tetragonal La₂Pt (I4/mcm, #140)
functional: HSE06 hybrid DFT
calculated Eg: 0.00 eV

rhombohedral MgHg₄S₄Se (R3m, #160)
functional: BEEF-vdW
minimum optical phonon frequency ω_min at the Γ point (imaginary modes negative): 14.35 cm⁻¹

cubic Li₂BeSi (F-43m, #216)
functional: SCAN
atomic volume: 11.8 Å^3/atom

monoclinic Rb₂GeSeTe (P2₁/m, #11)
functional: DFT (PBEsol)
remark: doubtful
mean electronic dielectric constant ε∞: 6.308
n∞ (orientational average): 2.511

orthorhombic Cs₂CdTe₂ (Ibam, #72)
functional: DFT (PBEsol)
electron band mass: 0.23 mₑ

tetragonal Tl₂MnSnTe₄ (I-42m, #121)
functional: DFT (PBEsol)
remark: doubtful: the gap is so narrow that the bands may be crossed or inverted
calculated Eg: 0.14 eV

tetragonal ordered Mg₀.₅Zn₀.₅O (P4/mmm, #123), uniaxially strained by +1% along [110]
functional: DFT (PBEsol)
ΔE vs. the undeformed cell: 0.451 meV per atom
tension-positive uniaxial stress: 1.858 GPa

trigonal Hf₃GeSn₂ (P3m1, #156)
functional: optB88-vdW
remark: doubtful: the cell is unstable against strain in DFT
second-order elastic constant C11: 69.81 GPa
second-order elastic constant C12: 67.35 GPa
second-order elastic constant C13: 68.82 GPa
second-order elastic constant C33: 155.7 GPa
second-order elastic constant C44: -592.8 GPa

tetragonal ZrTiZn₂Cu₂In₂ (P-4m2, #115)
functional: HSE03+SOC
calculated Eg: 0.00 eV

monoclinic Ba₂Rh₂Si₃Ge₃ (C2, #5), -2.25% [001] uniaxial strain, lateral dimensions fixed
functional: r2SCAN meta-GGA
remark: without LO-TO splitting
highest optical phonon frequency at Γ: 346 cm⁻¹

orthorhombic Ta₃MoSiP₃ (Amm2, #38)
functional: r2SCAN meta-GGA
calculated Eg: 0.00 eV

tetragonal Hf₃SnO₈ (I-42m, #121)
functional: r2SCAN meta-GGA
remark: without LO-TO splitting
highest optical phonon frequency at Γ: 728 cm⁻¹